Simulation summary

ordered Mg0.5Zn0.5Se(11-20) slab (space group P3m1, trigonal), thickness t = 4.1 Å by HSE06@PBE -> computed E_g (direct) 3.670 eV
CsCl-type LiAg by PBE -> highest Γ-point phonon frequency of the simulation cell 336.6 cm-1